DFT results

Ta6CN2 (P312), uniaxially strained by +1.2% along [0001]
functional: LAK
density of states within about 0.2 eV of the Fermi level: 0.273 states/eV per atom

LaPb3 (Pm-3m)
functional: r2SCAN
remark: doubtful
density of states within about 0.2 eV of the Fermi level: 0.638 states/eV per atom
mean Fermi velocity: 5.451 10⁵ m/s

CsGaO2 (P4/mmm)
functional: r2SCAN
density of states within about 0.2 eV of the Fermi level: 0.157 states/eV per atom
mean Fermi velocity: 2.880 10⁵ m/s

TiW (Pm-3m), ε_biax = +1% in the (001) plane
functional: r2SCAN
density of states within about 0.2 eV of the Fermi level: 1.623 states/eV per atom
mean Fermi velocity: 4.534 10⁵ m/s
energy relative to the unstrained cell: 1.573 meV/atom
mean in-plane stress, positive in tension: 1.503 GPa

VMoCl4 (P2/m)
functional: WC
density of states within about 0.2 eV of the Fermi level: 0.380 states/eV per atom
spin polarisation near the Fermi level: 56.86 %
largest spin moment on one atom: 1.936 μB

InAlAsSb (P3m1), -3% uniaxial strain along [11-20], other dimensions held
functional: r2SCAN
density of states within about 0.2 eV of the Fermi level: 0.015 states/eV per atom

Sb4PAs3 (Pmm2), using the In4PAs3 cell parameters
functional: PBEsol
density of states within about 0.2 eV of the Fermi level: 0.510 states/eV per atom

ScRuCd2 (Fm-3m)
functional: r2SCAN
density of states within about 0.2 eV of the Fermi level: 1.069 states/eV per atom
mean Fermi velocity: 3.385 10⁵ m/s